- Fe6Ge3Sc2 in P-62m, #189: DFT-r2SCAN EFG Vzz (Sc) 1.04 ×10²¹ V/m², electric field gradient asymmetry η at the scandium nucleus 0.53, abs(CQ) for Sc 5.54 MHz, highest ν_NQR(Sc) 1.15 MHz, EFG Vzz (Ge) 5.43 ×10²¹ V/m², electric field gradient asymmetry η at the germanium nucleus 0.33
- EuSe3Sr2 in P-3m1, #164: r2SCAN+rVV10 PDOS(EF) of strontium 4d orbitals per eV per atom of Sr 0.004, PDOS(EF) of europium 5d orbitals per eV per atom of Eu 0.007, PDOS(EF) of europium 4f orbitals per eV per atom of Eu 0.66, PDOS(EF) of selenium 4p orbitals per eV per atom of Se 0.004